Simulation summary

Crystal, Symmetry, Case, Theory, Result
SiGe, "P-4m2, No. 115", +2% uniaxial strain parallel to [100], GGA-PBEsol, cell volume per atom 22 Å³/atom
Sr3MgO, "Pm-3m, No. 221", -, LDA, lowest zone-centre optic mode frequency (negative when imaginary) 88.09 cm-1
ZnTaVO6, "P1, No. 1", +2% isotropic strain within the (001) plane, HSE, "calculated direct gap Eg,dir 4.101 eV"
WPt3, "Pmmm, No. 47", -, GGA-PBEsol, E_f -0.3 eV per atom